DFT results

With HSE06-D3(BJ)//r2SCAN+rVV10, we obtain for the etch step (*N)2(*NH)Si(CH3) + H2O(g) → (*N)2(*NH)Si(OH) + CH4(g) (H2O replacing CH3) on NH<sub>2</sub>/NH-terminated β-Si<sub>3</sub>N<sub>4</sub>(0001) (6.0 NH<sub>2</sub>/nm², 6.0 NH/nm²) (1.50 nm² surface cell) (remark: the saddle may be that of another motion) a computed E<sub>g</sub> of the thin slab at the TS, surface states included of 3.04 eV.
Calculations on the etch step (*Ge)2(*GeI)GeI + H2O(g) → (*Ge)2(*GeI)Ge(OH) + HI(g) (H2O replacing I) on Ge(100)-(2×1), with one I on each dimer atom (1.28 nm² cell) with HSE06-D3(BJ)//r2SCAN+rVV10 (remark: its k-points omit Γ, so the gap may be too wide) yield a computed E<sub>gap</sub> (thin slab, incl. surface states, before reaction) of 1.51 eV, a slab HOMO energy vs. vacuum before the reaction step of -5.80 eV, a pre-reaction lowest unoccupied energy level of the slab with respect to vacuum of -4.29 eV, a computed E<sub>g</sub> of the thin slab at the TS, surface states included of 1.41 eV, a computed thin-slab band gap including surface states after the reaction step and removal of any gaseous product of 1.51 eV and a vacuum-aligned highest occupied level of the product slab, free of gaseous products of -5.78 eV.
Calculations on the etch step (*Si)(*SiH)2Si• + FNO(g) → (*Si)(*SiH)2SiF + NO(g) (the dangling bond taking F from FNO) on Si(110), with one H on each top Si atom (1.25 nm² cell) with HSE06-D3(BJ)//r2SCAN+rVV10 (remark: its k-points omit Γ, so the gap may be too wide) yield a computed E<sub>gap</sub> (thin slab, incl. surface states, before reaction) of 1.57 eV, a slab HOMO energy vs. vacuum before the reaction step of -5.28 eV and a pre-reaction lowest unoccupied energy level of the slab with respect to vacuum of -3.71 eV.
Calculations on the reaction O-Ti(C5H5)(NMe2)2* + NH3 → O-Ti(C5H5)(NH2)(NMe2)* + HNMe2 (co-reactant's ligand exchange; following O-H* + TiCp(NMe2)3 → O-Ti(C5H5)(NMe2)2* + HNMe2; the grafted Ti is bonded to one O of the surface) on low-cristobalite SiO<sub>2</sub>(101) carrying 4.9 single (Q³) SiOH groups per 100 Å² (1.63 nm² supercell) with HSE06-D3(BJ)//r2SCAN+rVV10 yield a computed energy gap of the unreacted thin slab including surface states of 4.34 eV, a slab HOMO energy vs. vacuum before reaction of -5.98 eV, a lowest unoccupied energy level of the starting slab with respect to vacuum of -1.63 eV, a computed thin-slab band gap including surface states after the reaction and removal of any gaseous product of 4.46 eV, a vacuum-aligned highest occupied eigenvalue of the slab in the final state without any gas-phase product of -6.44 eV and an E<sub>LUMO</sub> of the reacted slab vs. vacuum (any gas-phase product removed) of -1.98 eV.